Calculated properties

According to phonons alone in PBEsol, at 300 K, Ti2SnC [R3m] has a mean free path of electrons at 300 K of 12.2 nm.
At the phonons alone in PBEsol, at 300 K level, B20 PtAl [P213] shows a mean free path of electrons at 300 K of 17.7 nm.
According to phonons alone in PBEsol, at 300 K, ZnLi$_{2}$Si [P6$_{3}$/mmc, #194] has a mean free path of electrons at 300 K of 22.2 nm.
At the phonons alone in PBEsol, at 300 K level, NbZrGe$_{2}$Sb$_{2}$ [P4mm, #99] shows a mean free path of electrons at 300 K of 11.4 nm.
According to phonons alone in PBEsol, at 300 K, TiP-type ZrAs has a mean free path of electrons at 300 K of 9.8 nm.
According to phonons alone in PBEsol, at 300 K, Mo5Re3 [P-4m2] has a mean free path of electrons at 300 K of 1.8 nm.
At the phonons alone in PBEsol, at 300 K level, MoP2 [C2/m] shows a mean free path of electrons at 300 K of 7.7 nm.
At the phonons alone in r2SCAN, at 300 K level, LiPd [R-3m] shows a mean free path of electrons at 300 K of 40.5 nm.